DFT results

Within r²SCAN, vacancy-mediated migration of yttrium in niobium disilicide in P6_222 (occupying the Nb lattice site, associated with a missing Nb atom) (remark: not checked against measurements) is found to have a vacancy–solute binding energy, positive for attraction of 0.27 eV.
Vacancy-mediated migration of tungsten in ruthenium monoaluminide in Pm-3m (initial configuration W on Ru site plus V(Ru), ground-state pair has W shifted to the Al site) was studied in PBEsol on r2SCAN geometries (remark: not checked against measurements; the host rearranges differently round the pair and the lone vacancy), where its vacancy–solute binding energy, positive for attraction equals 0.76 eV.
Vacancy-mediated migration of copper in Ni2Al3 in P-3m1 (occupying the Al lattice site, associated with a missing Al atom) was studied in PBEsol on r2SCAN geometries (remark: not checked against measurements; the host rearranges differently round the pair and the lone vacancy; in the lowest pair an atom of Ni has filled the Al vacancy and left its own site empty), where its vacancy–solute binding energy, positive for attraction equals 0.32 eV.
Si migration by the vacancy mechanism in Ru2Al3 in I4/mmm (starting from Si on Ru's site and a vacancy of Ru, whose lowest pair has Si moved to Al's site) was studied in RPBE on r2SCAN geometries (remark: not checked against measurements; may not be converged with the cell's size; the host rearranges differently round the pair and the lone vacancy), where its vacancy–solute binding energy, positive for attraction equals 1.11 eV.
Within RPBE on r2SCAN geometries, vacancy-mediated migration of tin in nickel monoaluminide in Pm-3m (initial configuration Sn on Ni site plus V(Ni), ground-state pair has Sn shifted to the Al site) (remark: not checked against measurements; the host rearranges differently round the pair and the lone vacancy) is found to have a vacancy–solute binding energy, positive for attraction of 0.59 eV.
Vacancy-mediated migration of tin in tantalum disilicide in P6_222 (occupying the Si lattice site, associated with a missing Si atom) was studied in PBEsol on r2SCAN geometries (remark: not checked against measurements), where its vacancy–solute binding energy, positive for attraction equals 0.44 eV.
Vacancy-mediated migration of platinum in niobium trialuminide in I4/mmm (occupying the Al lattice site, associated with a missing Al atom) was studied in PBEsol on r2SCAN geometries (remark: not checked against measurements), where its vacancy–solute binding energy, positive for attraction equals -0.21 eV.
Within optB86b-vdW on r2SCAN geometries, Mn migration by the vacancy mechanism in ScAl in Pm-3m (on Sc's site, paired with a vacancy of Sc) (remark: not checked against measurements) is found to have a vacancy–solute binding energy, positive for attraction of 0.15 eV.
Rh migration by the vacancy mechanism in ZrN in Fm-3m (on Zr's site, paired with a vacancy of Zr) was studied in RPBE on r2SCAN geometries (remark: not checked against measurements), where its vacancy–solute binding energy, positive for attraction equals -0.01 eV.
Vacancy-mediated migration of silicon in Nb4N3 in I4/mmm (occupying the Nb lattice site, associated with a missing Nb atom) was studied in RPBE on r2SCAN geometries (remark: not checked against measurements), where its vacancy–solute binding energy, positive for attraction equals 0.69 eV.
Vacancy-mediated migration of tin in zirconium(IV) carbide in Fm-3m (occupying the Zr lattice site, associated with a missing Zr atom) was studied in r²SCAN (remark: not checked against measurements), where its vacancy–solute binding energy, positive for attraction equals 2.23 eV.
Within optB86b-vdW on r2SCAN geometries, vacancy-mediated migration of calcium in divanadium nitride in P-31m (occupying the V lattice site, associated with a missing V atom) (remark: not checked against measurements) is found to have a vacancy–solute binding energy, positive for attraction of 1.35 eV.
Within r²SCAN, vacancy-mediated migration of germanium in trimolybdenum silicide in Pm-3n (occupying the Mo lattice site, associated with a missing Mo atom) (remark: not checked against measurements) is found to have a vacancy–solute binding energy, positive for attraction of 0.56 eV.
Vacancy-mediated migration of niobium in Ta2AlC in P6_3/mmc (occupying the Al lattice site, associated with a missing Al atom) was studied in optB86b-vdW on r2SCAN geometries (remark: not checked against measurements), where its vacancy–solute binding energy, positive for attraction equals -0.06 eV.
Vacancy-mediated migration of hafnium in columbium carbide in Fm-3m (occupying the Nb lattice site, associated with a missing Nb atom) was studied in RPBE on r2SCAN geometries (remark: not checked against measurements; the ideal crystal is unstable in this method), where its vacancy–solute binding energy, positive for attraction equals -0.03 eV.
Within r²SCAN, vacancy-mediated migration of beryllium in molybdenum hemicarbide in Pbcn (substituting for Mo, with an Mo vacancy partner, cell setting a < c < b) (remark: not checked against measurements) is found to have a vacancy–solute binding energy, positive for attraction of 0.32 eV.
Mn migration by the vacancy mechanism in Pd2Si in P-62m (on Pd's site, paired with a vacancy of Pd) was studied in r²SCAN (remark: not checked against measurements), where its vacancy–solute binding energy, positive for attraction equals 0.03 eV.
Within r²SCAN, vacancy-mediated migration of sodium in IrAl in Pm-3m (occupying the Al lattice site, associated with a missing Al atom) (remark: not checked against measurements; the ideal crystal is unstable in this method; may not be converged with the cell's size) is found to have a vacancy–solute binding energy, positive for attraction of -0.34 eV.
Within PBEsol on r2SCAN geometries, vacancy-mediated migration of rhenium in hafnium diboride in P6/mmm (occupying the Hf lattice site, associated with a missing Hf atom) (remark: not checked against measurements; may not be converged with the cell's size) is found to have a vacancy–solute binding energy, positive for attraction of 0.82 eV.
Vacancy-mediated migration of nickel in titanium disilicide in Cmcm (substituting for Ti, with an Ti vacancy partner, cell setting a < c < b) was studied in PBEsol on r2SCAN geometries (remark: not checked against measurements), where its vacancy–solute binding energy, positive for attraction equals 0.10 eV.
K migration by the vacancy mechanism in MoP in P-6m2 (on Mo's site, paired with a vacancy of Mo) was studied in r²SCAN (remark: not checked against measurements; a structure wasn't relaxed in its final electronic state), where its vacancy–solute binding energy, positive for attraction equals 0.42 eV.
Vacancy-mediated migration of manganese in molybdenum monocarbide in P-6m2 (occupying the Mo lattice site, associated with a missing Mo atom) was studied in optB86b-vdW on r2SCAN geometries (remark: not checked against measurements), where its vacancy–solute binding energy, positive for attraction equals 0.11 eV.
Within RPBE on r2SCAN geometries, vacancy-mediated migration of bismuth in iridium(IV) oxide in P4_2/mnm (occupying the Ir lattice site, associated with a missing Ir atom) (remark: not checked against measurements) is found to have a vacancy–solute binding energy, positive for attraction of 0.41 eV.
Vacancy-mediated migration of silver in iridium monosilicide in Pnma (substitutional on the Si site, paired with a Si vacancy, b < a < c setting) was studied in optB86b-vdW on r2SCAN geometries (remark: not checked against measurements), where its vacancy–solute binding energy, positive for attraction equals 0.47 eV.